strontium palladium silicide Sr3Pd3Si (P-1), neutral vacant Pd site (next to 3 Si), calculated in a cell of 28 atoms
functional: r²SCAN+D3(BJ)-ATM+SOC
mean density of states in a window of roughly ±0.4 eV centred on E_F: 0.469 states/eV per atom

L21 Co2FeGa, substitutional Hg on the Ga site, substituted fraction x = 1/8
functional: GGA-PBEsol
mean density of states in a window of roughly ±0.4 eV centred on E_F: 0.510 states/eV per atom
near-E_F spin polarization: -8.78 %
total magnetic moment per cell: 39.54 Bohr magnetons
largest local magnetic moment (spin contribution): 2.787 Bohr magnetons

intermetallic La3Ag2Al7 (R-3m)
functional: GGA-PBEsol
mean density of states in a window of roughly ±0.4 eV centred on E_F: 0.419 states/eV per atom

Ir2PdSn4 (R-3m), Zn substituting for Sn (6-fold site), 1 in 16
functional: GGA-PBEsol
mean density of states in a window of roughly ±0.4 eV centred on E_F: 0.436 states/eV per atom

majindeite (Mg2Mo3O8)
functional: DFT-LDA
remark: doubtful: the cell's symmetry or starting geometry may have kept it from a lower structure
mean density of states in a window of roughly ±0.4 eV centred on E_F: 0.085 states/eV per atom

CuFeGa2Hf2Ir2 (P-4m2), neutral antisite Ga on the Cu sublattice, calculated in a cell of 32 atoms
functional: GGA-PBEsol
mean density of states in a window of roughly ±0.4 eV centred on E_F: 0.473 states/eV per atom
near-E_F spin polarization: 27.68 %
total magnetic moment per cell: 2.487 Bohr magnetons
largest local magnetic moment (spin contribution): 0.776 Bohr magnetons

LaPt2Ag3 (P6/mmm)
functional: r²SCAN
mean density of states in a window of roughly ±0.4 eV centred on E_F: 0.331 states/eV per atom

SbSiV (P4/nmm)
functional: HSE
mean density of states in a window of roughly ±0.4 eV centred on E_F: 0.151 states/eV per atom

S3Sn2Te (P1)
functional: rVV10
mean density of states in a window of roughly ±0.4 eV centred on E_F: 0.237 states/eV per atom

titanium copper sulfide TiCu3S4 (P-43m), neutral vacant Ti site, calculated in a cell of 32 atoms
functional: HSE
mean density of states in a window of roughly ±0.4 eV centred on E_F: 0.459 states/eV per atom

intermetallic Sc4PtZn2Ga (R-3m)
functional: HSE
mean density of states in a window of roughly ±0.4 eV centred on E_F: 0.386 states/eV per atom

intermetallic Ni4AuIn (F-43m)
functional: optB88-vdW
remark: not the ground state; doubtful
mean density of states in a window of roughly ±0.4 eV centred on E_F: 1.054 states/eV per atom

calcium rhodium arsenide Ca2Rh3As (R-3m), neutral B at an interstitial site, calculated in a cell of 24 atoms
functional: r²SCAN
mean density of states in a window of roughly ±0.4 eV centred on E_F: 0.452 states/eV per atom

intermetallic Sr2Pt4CuAl3 (P-4m2), neutral antisite Al on the Pt sublattice (site 2 of 3), calculated in a cell of 30 atoms
functional: GGA-PBEsol
mean density of states in a window of roughly ±0.4 eV centred on E_F: 0.433 states/eV per atom

intermetallic SrLa2Ag2Al7 (C2/m), neutral vacant Ag site, calculated in a cell of 36 atoms
functional: OFR2
mean density of states in a window of roughly ±0.4 eV centred on E_F: 0.464 states/eV per atom

intermetallic TiNb3Mo4 (Pmmm), substitutional Hf on the Nb site (site 1 of 2), doped with 8.33% hafnium
functional: vdW-DF-cx
mean density of states in a window of roughly ±0.4 eV centred on E_F: 1.003 states/eV per atom

MgZnGa6 (P4/mmm), neutral H interstitial, 32-atom cell
functional: HSE
mean density of states in a window of roughly ±0.4 eV centred on E_F: 0.306 states/eV per atom

intermetallic NbRuIr2 (P4/mmm)
functional: r²SCAN+D3(BJ)+SOC
mean density of states in a window of roughly ±0.4 eV centred on E_F: 0.647 states/eV per atom

V3Mo5N8 (P-3m1)
functional: SG4
mean density of states in a window of roughly ±0.4 eV centred on E_F: 0.477 states/eV per atom

scandium molybdenum nitride Sc5MoN6 (C2/m), substitutional F on the N site (site 2 of 2), substituted fraction x = 1/18
functional: GGA-PBEsol
mean density of states in a window of roughly ±0.4 eV centred on E_F: 0.328 states/eV per atom

Sc4TeSe3 (Pmmm), neutral Se-on-Te antisite, 32-atom cell
functional: GGA-PBEsol
mean density of states in a window of roughly ±0.4 eV centred on E_F: 0.629 states/eV per atom

scandium vanadium oxide ScVO3 (R3c)
functional: GGA-PBEsol
mean density of states in a window of roughly ±0.4 eV centred on E_F: 0.475 states/eV per atom
near-E_F spin polarization: 94.82 %
largest local magnetic moment (spin contribution): 1.753 Bohr magnetons
ΔH_mix relative to V2O3 (R-3c) and Sc2O3 (R-3c): 48.26 meV/atom

2H-S2Ta (P63/mmc)
functional: optB86b-vdW
mean density of states in a window of roughly ±0.4 eV centred on E_F: 0.644 states/eV per atom

intermetallic MnCo2PdNi4 (P-4m2)
functional: r²SCAN-L
mean density of states in a window of roughly ±0.4 eV centred on E_F: 1.114 states/eV per atom
near-E_F spin polarization: -45.34 %
largest local magnetic moment (spin contribution): 3.281 Bohr magnetons

hafnium iron germanide HfFe4Ge2 (P42/mnm)
functional: DFT-LDA
mean density of states in a window of roughly ±0.4 eV centred on E_F: 0.979 states/eV per atom
near-E_F spin polarization: -10.00 %
largest local magnetic moment (spin contribution): 1.831 Bohr magnetons

B1 InP
functional: r²SCAN+SOC
mean density of states in a window of roughly ±0.4 eV centred on E_F: 0.452 states/eV per atom

Ge5Te6 (C2/m)
functional: HSE
mean density of states in a window of roughly ±0.4 eV centred on E_F: 0.446 states/eV per atom

intermetallic Ti4TaAl5 (P4/mmm), substitutional In on the Al site (site 2 of 3), substituted fraction x = 1/20
functional: GGA-PBEsol
mean density of states in a window of roughly ±0.4 eV centred on E_F: 0.800 states/eV per atom

MnO8Sb2Sn (Cmmm), neutral antisite Mn on the Sb sublattice, calculated in a cell of 24 atoms
functional: r²SCAN-L
remark: not the ground state
mean density of states in a window of roughly ±0.4 eV centred on E_F: 0.161 states/eV per atom
near-E_F spin polarization: 92.31 %
total magnetic moment per cell: 11.98 Bohr magnetons
largest local magnetic moment (spin contribution): 4.077 Bohr magnetons

cadmium tin mercury telluride Cd3Sn4HgTe8 (C2/m)
functional: DFT-LDA
mean density of states in a window of roughly ±0.4 eV centred on E_F: 0.327 states/eV per atom

Hf2VN3 (P-3m1), Ta substituting for V, 1 in 4
functional: optB88-vdW
remark: doubtful
mean density of states in a window of roughly ±0.4 eV centred on E_F: 0.452 states/eV per atom

tantalum niobium selenide Ta2NbSe3 (R32)
functional: HSE
mean density of states in a window of roughly ±0.4 eV centred on E_F: 0.521 states/eV per atom